DFT results

According to GGA-PBEsol, the band of the bend of CH bonded to two C and Hf (mixed with the C-C stretch of CH bonded to two C and Hf; the 3rd highest in wavenumber of 5 such; 2 modes per cell) at the reacting site before the step O-Hf(C5H5)(OH)2* + H2O → O-Hf(OH)3* + CpH (earlier: HfCp(NMe2)3 binds at O-H and loses NMe2 as HNMe2, then H2O replaces the grafted group's NMe2 with OH, releasing HNMe2 (twice)) on low-cristobalite SiO$_{2}$(101) (single-silanol coverage: 4.9 nm⁻²) (lateral cell size 1.6 nm²) (remark: such values missed their lab check in r2SCAN+rVV10) has a harmonic wavenumber (intensity-weighted mean) of 1005 cm-1.